Calculated properties

Compound; Case; Functional; Remark; Result
Co_i in amorphous TeO2; charge -1, Fermi level at mid-gap, mean over cells' lowest sites; DD-PBE0 on r2SCAN geometries; "not checked against measurements; a learned potential made the glass; charge or spin leaves the guest in some cells; an electronic state is unsure"; solution energy (against a free Co atom) -3.03 eV
gaseous RuClBr; name: bromochlororuthenium; G0W0@ωB97X-D3(BJ)//ωB97X-D3(BJ); not checked against measurements; "binding energy of occupied level 7 (counted from the highest, with levels of like energy grouped) 12.0 eV; binding energy of occupied level 8 (counted from the highest, with levels of like energy grouped) 12.0 eV; binding energy of occupied level 9 (counted from the highest, with levels of like energy grouped) 12.8 eV; binding energy of occupied level 10 (counted from the highest, with levels of like energy grouped) 13.5 eV; binding energy of occupied level 11 (counted from the highest, with levels of like energy grouped) 13.8 eV; binding energy of occupied level 12 (counted from the highest, with levels of like energy grouped) 14.8 eV"